two-atom system of uncharged I and Hf in free space, lowest electronic state found, relative to the separate atoms / scalar-relativistic Hartree-Fock (remark: not checked against measurements; lacks spin-orbit coupling, which matters here) / potential energy of interaction with the atoms 1.8 Å apart 13.52 eV / potential energy of interaction with the atoms 2 Å apart 4.664 eV / potential energy of interaction with the atoms 2.2 Å apart 0.238 eV / potential energy of interaction with the atoms 2.4 Å apart -1.825 eV
an isolated pair of neutral Sc and Hg atoms, lowest electronic state found, relative to the separate atoms / scalar-relativistic r2SCAN (remark: not checked against measurements) / potential energy of interaction with the atoms 0.7 Å apart 729.9 eV / potential energy of interaction with the atoms 0.8 Å apart 433.2 eV / potential energy of interaction with the atoms 0.9 Å apart 267.5 eV / potential energy of interaction with the atoms 1 Å apart 170.6 eV / potential energy of interaction with the atoms 1.1 Å apart 111.2 eV / potential energy of interaction with the atoms 1.2 Å apart 73.72 eV
an isolated pair of neutral Co and Ba atoms, lowest electronic state found, relative to the separate atoms / scalar-relativistic MP2 (remark: not checked against measurements) / potential energy of interaction with the atoms 1 Å apart 144.7 eV / potential energy of interaction with the atoms 1.1 Å apart 86.85 eV / potential energy of interaction with the atoms 1.2 Å apart 52.06 eV / potential energy of interaction with the atoms 1.3 Å apart 30.44 eV / potential energy of interaction with the atoms 2.2 Å apart 0.389 eV
an isolated pair of neutral As and Re atoms, lowest electronic state found, relative to the separate atoms / scalar-relativistic MP2 (remark: not checked against measurements) / potential energy of interaction with the atoms 0.6 Å apart 1533.2 eV / potential energy of interaction with the atoms 0.7 Å apart 844.5 eV / potential energy of interaction with the atoms 0.8 Å apart 495.9 eV / potential energy of interaction with the atoms 0.9 Å apart 304.0 eV
an isolated pair of neutral N and Ge atoms, lowest electronic state found, relative to the separate atoms / scalar-relativistic PBE0 (remark: not checked against measurements) / potential energy of interaction with the atoms 0.4 Å apart 888.0 eV / potential energy of interaction with the atoms 0.45 Å apart 626.4 eV / potential energy of interaction with the atoms 0.5 Å apart 451.9 eV / potential energy of interaction with the atoms 0.6 Å apart 250.6 eV / potential energy of interaction with the atoms 0.7 Å apart 148.2 eV / potential energy of interaction with the atoms 0.8 Å apart 90.34 eV
two-atom system of uncharged Te and Hf in free space, lowest electronic state found, relative to the separate atoms / scalar-relativistic LDA (remark: not checked against measurements; lacks spin-orbit coupling, which matters here) / potential energy of interaction with the atoms 1.8 Å apart 6.210 eV / potential energy of interaction with the atoms 2 Å apart -1.300 eV / potential energy of interaction with the atoms 2.2 Å apart -4.516 eV / potential energy of interaction with the atoms 2.4 Å apart -5.552 eV
an isolated pair of neutral Ba and Bi atoms, lowest electronic state found, relative to the separate atoms / scalar-relativistic MP2 (remark: not checked against measurements; lacks spin-orbit coupling, which matters here) / potential energy of interaction with the atoms 1.2 Å apart 182.4 eV / potential energy of interaction with the atoms 1.3 Å apart 126.4 eV / potential energy of interaction with the atoms 1.4 Å apart 88.71 eV / potential energy of interaction with the atoms 1.5 Å apart 62.57 eV / potential energy of interaction with the atoms 1.6 Å apart 44.14 eV / potential energy of interaction with the atoms 1.8 Å apart 21.76 eV
two-atom system of uncharged Cd and Hg in free space, lowest electronic state found, relative to the separate atoms / scalar-relativistic Hartree-Fock (remark: not checked against measurements) / potential energy of interaction with the atoms 1.5 Å apart 42.62 eV / potential energy of interaction with the atoms 1.6 Å apart 28.65 eV / potential energy of interaction with the atoms 1.8 Å apart 13.35 eV / potential energy of interaction with the atoms 2 Å apart 6.391 eV / potential energy of interaction with the atoms 2.2 Å apart 3.220 eV / potential energy of interaction with the atoms 2.4 Å apart 1.722 eV
two-atom system of uncharged Lu and Ir in free space, lowest electronic state found, relative to the separate atoms / scalar-relativistic LDA (remark: not checked against measurements) / potential energy of interaction with the atoms 0.45 Å apart 7230.7 eV / potential energy of interaction with the atoms 0.5 Å apart 5079.9 eV / potential energy of interaction with the atoms 0.6 Å apart 2568.4 eV / potential energy of interaction with the atoms 0.7 Å apart 1381.4 eV / potential energy of interaction with the atoms 0.8 Å apart 776.7 eV / potential energy of interaction with the atoms 0.9 Å apart 446.8 eV
two-atom system of uncharged Cu and Rh in free space, lowest electronic state found, relative to the separate atoms / scalar-relativistic CCSD(T) (remark: not checked against measurements) / potential energy of interaction with the atoms 1.4 Å apart 17.73 eV / potential energy of interaction with the atoms 1.5 Å apart 10.43 eV / potential energy of interaction with the atoms 1.6 Å apart 5.837 eV / potential energy of interaction with the atoms 1.8 Å apart 0.985 eV / potential energy of interaction with the atoms 2 Å apart -1.110 eV / potential energy of interaction with the atoms 2.2 Å apart -1.814 eV
two-atom system of uncharged Cr and Ru in free space, lowest electronic state found, relative to the separate atoms / scalar-relativistic r2SCAN (remark: not checked against measurements) / potential energy of interaction with the atoms 2 Å apart -1.659 eV
two-atom system of uncharged Cr and Lu in free space, lowest electronic state found, relative to the separate atoms / scalar-relativistic r2SCAN (remark: not checked against measurements) / potential energy of interaction with the atoms 2.2 Å apart -0.219 eV / potential energy of interaction with the atoms 2.4 Å apart -0.683 eV
two-atom system of uncharged Na and Ga in free space, lowest electronic state found, relative to the separate atoms / scalar-relativistic r2SCAN (remark: not checked against measurements) / potential energy of interaction with the atoms 1 Å apart 54.47 eV / potential energy of interaction with the atoms 1.1 Å apart 34.60 eV / potential energy of interaction with the atoms 1.2 Å apart 22.76 eV / potential energy of interaction with the atoms 1.3 Å apart 15.45 eV / potential energy of interaction with the atoms 1.4 Å apart 10.76 eV / potential energy of interaction with the atoms 1.5 Å apart 7.624 eV
an isolated pair of neutral Hf and Bi atoms, lowest electronic state found, relative to the separate atoms / scalar-relativistic LDA (remark: not checked against measurements) / potential energy of interaction with the atoms 0.45 Å apart 7862.5 eV / potential energy of interaction with the atoms 0.5 Å apart 5479.7 eV / potential energy of interaction with the atoms 0.6 Å apart 2816.4 eV / potential energy of interaction with the atoms 0.7 Å apart 1563.4 eV / potential energy of interaction with the atoms 0.8 Å apart 908.0 eV / potential energy of interaction with the atoms 0.9 Å apart 547.6 eV
an isolated pair of neutral Si and Tl atoms, lowest electronic state found, relative to the separate atoms / scalar-relativistic MP2 (remark: not checked against measurements; lacks spin-orbit coupling, which matters here) / potential energy of interaction with the atoms 1 Å apart 136.9 eV / potential energy of interaction with the atoms 1.1 Å apart 87.22 eV / potential energy of interaction with the atoms 1.2 Å apart 56.44 eV / potential energy of interaction with the atoms 1.3 Å apart 36.86 eV / potential energy of interaction with the atoms 1.4 Å apart 24.07 eV / potential energy of interaction with the atoms 1.5 Å apart 15.54 eV
two-atom system of uncharged As and Cd in free space, lowest electronic state found, relative to the separate atoms / scalar-relativistic r2SCAN (remark: not checked against measurements) / potential energy of interaction with the atoms 0.7 Å apart 755.1 eV / potential energy of interaction with the atoms 0.8 Å apart 467.0 eV / potential energy of interaction with the atoms 0.9 Å apart 290.0 eV / potential energy of interaction with the atoms 1 Å apart 179.0 eV / potential energy of interaction with the atoms 1.1 Å apart 111.6 eV / potential energy of interaction with the atoms 1.2 Å apart 70.52 eV
two-atom system of uncharged Be and Mo in free space, lowest electronic state found, relative to the separate atoms / scalar-relativistic ωB97M-V (remark: not checked against measurements) / potential energy of interaction with the atoms 0.35 Å apart 1020.4 eV / potential energy of interaction with the atoms 0.4 Å apart 720.6 eV / potential energy of interaction with the atoms 0.45 Å apart 520.4 eV / potential energy of interaction with the atoms 0.5 Å apart 384.5 eV / potential energy of interaction with the atoms 0.6 Å apart 222.8 eV / potential energy of interaction with the atoms 0.7 Å apart 135.6 eV
two-atom system of uncharged K and Zn in free space, lowest electronic state found, relative to the separate atoms / scalar-relativistic ωB97M-V (remark: not checked against measurements) / potential energy of interaction with the atoms 1.1 Å apart 58.09 eV / potential energy of interaction with the atoms 1.2 Å apart 39.47 eV / potential energy of interaction with the atoms 1.3 Å apart 27.18 eV / potential energy of interaction with the atoms 1.4 Å apart 19.09 eV / potential energy of interaction with the atoms 1.5 Å apart 13.73 eV / potential energy of interaction with the atoms 1.6 Å apart 10.13 eV
two-atom system of uncharged Sb and La in free space, lowest electronic state found, relative to the separate atoms / scalar-relativistic LDA (remark: not checked against measurements) / potential energy of interaction with the atoms 1.4 Å apart 67.77 eV / potential energy of interaction with the atoms 1.5 Å apart 46.56 eV / potential energy of interaction with the atoms 1.6 Å apart 31.46 eV / potential energy of interaction with the atoms 1.8 Å apart 13.23 eV / potential energy of interaction with the atoms 2 Å apart 3.689 eV / potential energy of interaction with the atoms 2.2 Å apart -1.061 eV
two-atom system of uncharged Fe and Ba in free space, lowest electronic state found, relative to the separate atoms / scalar-relativistic LDA (remark: not checked against measurements) / potential energy of interaction with the atoms 1.3 Å apart 30.11 eV / potential energy of interaction with the atoms 1.4 Å apart 17.18 eV / potential energy of interaction with the atoms 1.5 Å apart 9.073 eV / potential energy of interaction with the atoms 1.6 Å apart 4.093 eV / potential energy of interaction with the atoms 1.8 Å apart -0.553 eV / potential energy of interaction with the atoms 2 Å apart -2.074 eV
an isolated pair of neutral Ge and Kr atoms, lowest electronic state found, relative to the separate atoms / scalar-relativistic LDA (remark: not checked against measurements) / potential energy of interaction with the atoms 0.25 Å apart 11625.4 eV / potential energy of interaction with the atoms 0.3 Å apart 7494.4 eV / potential energy of interaction with the atoms 0.35 Å apart 5005.9 eV / potential energy of interaction with the atoms 0.4 Å apart 3499.4 eV / potential energy of interaction with the atoms 0.45 Å apart 2496.8 eV / potential energy of interaction with the atoms 0.5 Å apart 1824.0 eV
two-atom system of uncharged Mn and Ni in free space, lowest electronic state found, relative to the separate atoms / scalar-relativistic r2SCAN (remark: not checked against measurements) / potential energy of interaction with the atoms 1.2 Å apart 23.14 eV / potential energy of interaction with the atoms 1.3 Å apart 13.50 eV / potential energy of interaction with the atoms 1.4 Å apart 7.402 eV / potential energy of interaction with the atoms 1.5 Å apart 3.638 eV / potential energy of interaction with the atoms 1.6 Å apart 1.310 eV / potential energy of interaction with the atoms 1.8 Å apart -0.917 eV
two-atom system of uncharged P and Ta in free space, lowest electronic state found, relative to the separate atoms / scalar-relativistic r2SCAN (remark: not checked against measurements) / potential energy of interaction with the atoms 0.25 Å apart 10188.0 eV / potential energy of interaction with the atoms 0.3 Å apart 6472.3 eV / potential energy of interaction with the atoms 0.35 Å apart 4326.3 eV / potential energy of interaction with the atoms 0.4 Å apart 3004.7 eV / potential energy of interaction with the atoms 0.45 Å apart 2134.6 eV / potential energy of interaction with the atoms 0.5 Å apart 1535.0 eV
two-atom system of uncharged Mg and Bi in free space, lowest electronic state found, relative to the separate atoms / scalar-relativistic MP2 (remark: not checked against measurements) / potential energy of interaction with the atoms 0.3 Å apart 6065.9 eV / potential energy of interaction with the atoms 0.35 Å apart 4107.1 eV / potential energy of interaction with the atoms 0.4 Å apart 2881.7 eV / potential energy of interaction with the atoms 0.45 Å apart 2066.5 eV / potential energy of interaction with the atoms 0.5 Å apart 1508.7 eV / potential energy of interaction with the atoms 0.6 Å apart 851.8 eV
two-atom system of uncharged Zr and Hg in free space, lowest electronic state found, relative to the separate atoms / scalar-relativistic PBE0 (remark: not checked against measurements) / potential energy of interaction with the atoms 2.4 Å apart 0.370 eV / potential energy of interaction with the atoms 2.6 Å apart -0.214 eV / potential energy of interaction with the atoms 2.8 Å apart -0.414 eV
two-atom system of uncharged Rb and In in free space, lowest electronic state found, relative to the separate atoms / scalar-relativistic Hartree-Fock (remark: not checked against measurements) / potential energy of interaction with the atoms 2.2 Å apart 4.128 eV / potential energy of interaction with the atoms 2.4 Å apart 2.309 eV / potential energy of interaction with the atoms 2.6 Å apart 1.265 eV / potential energy of interaction with the atoms 2.8 Å apart 0.677 eV / potential energy of interaction with the atoms 3 Å apart 0.370 eV
an isolated pair of neutral H and Cd atoms, lowest electronic state found, relative to the separate atoms / scalar-relativistic r2SCAN (remark: not checked against measurements) / potential energy of interaction with the atoms 0.6 Å apart 61.58 eV / potential energy of interaction with the atoms 0.7 Å apart 36.06 eV / potential energy of interaction with the atoms 0.8 Å apart 21.79 eV / potential energy of interaction with the atoms 0.9 Å apart 13.22 eV / potential energy of interaction with the atoms 1 Å apart 7.852 eV / potential energy of interaction with the atoms 1.1 Å apart 4.406 eV
two-atom system of uncharged Mo and Tc in free space, lowest electronic state found, relative to the separate atoms / scalar-relativistic MP2 (remark: not checked against measurements) / potential energy of interaction with the atoms 1.1 Å apart 102.1 eV / potential energy of interaction with the atoms 1.2 Å apart 57.65 eV / potential energy of interaction with the atoms 1.3 Å apart 30.27 eV
two-atom system of uncharged O and Si in free space, lowest electronic state found, relative to the separate atoms / scalar-relativistic r2SCAN (remark: not checked against measurements) / potential energy of interaction with the atoms 0.8 Å apart 69.47 eV / potential energy of interaction with the atoms 0.9 Å apart 36.15 eV / potential energy of interaction with the atoms 1 Å apart 15.74 eV / potential energy of interaction with the atoms 1.1 Å apart 3.886 eV / potential energy of interaction with the atoms 1.2 Å apart -2.720 eV / potential energy of interaction with the atoms 1.3 Å apart -6.161 eV
two-atom system of uncharged Mn and Ta in free space, lowest electronic state found, relative to the separate atoms / scalar-relativistic r2SCAN (remark: not checked against measurements) / potential energy of interaction with the atoms 0.3 Å apart 10045.4 eV / potential energy of interaction with the atoms 0.35 Å apart 6672.6 eV / potential energy of interaction with the atoms 0.4 Å apart 4518.3 eV / potential energy of interaction with the atoms 0.45 Å apart 3135.5 eV / potential energy of interaction with the atoms 0.5 Å apart 2235.9 eV / potential energy of interaction with the atoms 0.6 Å apart 1202.8 eV
two-atom system of uncharged As and Ta in free space, lowest electronic state found, relative to the separate atoms / scalar-relativistic ωB97M-V (remark: not checked against measurements) / potential energy of interaction with the atoms 0.35 Å apart 8312.8 eV / potential energy of interaction with the atoms 0.4 Å apart 5634.5 eV / potential energy of interaction with the atoms 0.45 Å apart 3957.4 eV / potential energy of interaction with the atoms 0.5 Å apart 2847.1 eV / potential energy of interaction with the atoms 0.6 Å apart 1504.0 eV / potential energy of interaction with the atoms 0.7 Å apart 825.6 eV
an isolated pair of neutral Ru and Ba atoms, lowest electronic state found, relative to the separate atoms / scalar-relativistic PBE0 (remark: not checked against measurements) / potential energy of interaction with the atoms 1.4 Å apart 37.73 eV / potential energy of interaction with the atoms 1.5 Å apart 21.94 eV / potential energy of interaction with the atoms 1.6 Å apart 11.92 eV / potential energy of interaction with the atoms 1.8 Å apart 1.841 eV / potential energy of interaction with the atoms 2 Å apart -1.398 eV / potential energy of interaction with the atoms 2.2 Å apart -2.228 eV